Within r2SCAN+rVV10, the reaction [C4H4N]* + HfCl4 → Cl* + [C4H4N]HfCl3 at a full inhibitor layer of pyrrole (bound by pyrrole + OH* → C4H4N* + H2O; 3.3 per nm²) on a-HfO2 with an OH site density of 6.7 sites/nm² (1.19 nm² supercell) (remark: not checked against measurements; in the adsorbed product the ligand only bridges to the surface; one patch of a glass that a learned potential made; other bonds change too) is found to have a ΔE_rxn (separated reactants → adsorbed products) of -0.95 eV. Within r2SCAN+rVV10//rev-vdW-DF2, the reaction CH3CH2I(g) → C(s) + CH4(g) + HI(g) (remark: not checked against measurements) is found to have an electronic reaction energy ΔEr of -0.23 eV, a Gibbs free energy change at 200 °C for gaseous reactants and products each at 1 bar of -0.91 eV, a Gibbs free energy change at 300 °C for gaseous reactants and products each at 1 bar of -1.02 eV and a Gibbs free energy change at 400 °C for gaseous reactants and products each at 1 bar of -1.12 eV. the gas-phase dissociative electron attachment e⁻ + AlCl2(NHMe) → AlCl(NHMe) + Cl⁻ was studied in PBE0-D3(BJ)//ωB97X-D3(BJ) (remark: not checked against measurements), where its thermochemical threshold at 0 K equals 1.44 eV. Zn-doped anatase TiO2 with 2 Zn substituting for Ti and 2 oxygen vacancies per 8 formula units (lowest in energy of the arrangements tried, cell shape and volume relaxed, space group P21, parent anatase cell axes with a ≤ b) was studied in DFT-PBEsol (remark: the same calculation in PBEsol on the r2SCAN+rVV10 structure missed its lab check; the anatase cell is probably only metastable; the anatase cell is partly reconstructed), where its aa component of the electronic dielectric tensor equals 5.36, its high-frequency dielectric constant along b equals 5.18 and its ε∞ along c equals 5.28. The etch reaction MgO(s) + 2 H(Me2amd)(g) → Mg(Me2amd)2(g) + H2O(g) (Me2amd = N,N'-dimethylacetamidinate) of bulk MgO crystal in Fm-3m was studied in HSE06-D3(BJ)//r2SCAN+rVV10 (remark: only r2SCAN+rVV10 has a lab check's verdict), where its overall ΔE per removed atom equals 2.25 eV. Within binary-encounter-Bethe (BEB) theory on Hartree-Fock orbitals with an ωB97M-V threshold, gaseous ZnClI (name: chloroiodozinc) (remark: not checked against measurements) is found to have a Maxwell-averaged electron ionisation rate coefficient ⟨σv⟩ at Te = 2 eV of 4.2e-16 m³/s, a Maxwell-averaged electron ionisation rate coefficient ⟨σv⟩ at Te = 3 eV of 3.2e-15 m³/s, a Maxwell-averaged electron ionisation rate coefficient ⟨σv⟩ at Te = 5 eV of 1.9e-14 m³/s and a Maxwell-averaged electron ionisation rate coefficient ⟨σv⟩ at Te = 10 eV of 8.9e-14 m³/s. Within r2SCAN+rVV10//rev-vdW-DF2, the reaction Rh(EtCp)(cod)* → Rh(cod)* + (EtCp)* on Rh(211) (cod: 1,5-cyclooctadiene) (remark: this method puts whole depositions too far uphill; the slab's lower magnetic state isn't used) is found to have a ΔE of reaction with adsorbates at infinite separation of -1.73 eV. Within DFT (LDA), MgO in the rock-salt structure with Ca occupying 8 of the 16 Mg sites in the cell (single stress-free SQS, space group P1, pseudocubic axes a ≤ b ≤ c, single-domain response at 0 K and constant strain) (remark: not checked against measurements; r2SCAN+rVV10 misses the rise in permittivity seen in real (Be,Mg)O films) is found to have a differential permittivity along a averaged over fields from −1 to +1 MV/cm of 23.5, an a-axis polarisation induced by a field of 1 MV/cm in the less polarisable sense of 1.93 μC/cm2, an energy storage density (ESD) at 1 MV/cm in the stiffer of the ±a directions of 0.95 J/cm³, a P_ind at 1 MV/cm along the more polarizable of +a and −a of 2.05 μC/cm2 and an energy stored per unit volume at 1 MV/cm along a, in the more easily polarised sense of 1.02 J/cm³.